According to PBEsol on r2SCAN+rVV10 geometries, an unsupported 6-cation-layer (100) slab cleaved from ferroelectric o-Hf₀.₅Zr₀.₅O₂ (Pca21) (polar c axis, alternate Hf and Zr layers, 1 × 2 in-plane cell, bare surfaces, 1 Be-for-Hf substitution and 1 O vacancy per 51 Å² cell, dopants in the outermost cation plane at the face that had the lower vacuum level before doping) (remark: not checked against measurements) has an energy of solution per Be ion, wurtzite BeO taken up, monoclinic HfO₂ given off of 0.143 eV per Be and a doping-induced change in the vacuum-level step (face with the higher undoped vacuum level minus face with the lower) of 0.03 eV. At the r2SCAN+rVV10 level, an unsupported 6-cation-layer (100) slab cleaved from ferroelectric o-ZrO₂ (Pca21) (polar c axis, 1×2 surface cell (51 Å²), unpassivated, 1 Be_Zr + 1 V_O per cell, Be in the surface cation layer) (remark: not checked against measurements) shows an energy of solution per Be ion, wurtzite BeO taken up, monoclinic ZrO₂ given off of 0.381 eV per Be and a doping-induced change in the vacuum level difference (dopant-side surface minus opposite surface) of 0.08 eV.